When Na6BeO4 in P63mc is calculated with HSE06, the computed VBM–CBM gap is 3.68 eV.

When rock-salt yttrium bismuthide is calculated with r2SCAN+rVV10, the G is 37 GPa and the Young's modulus is 92 GPa.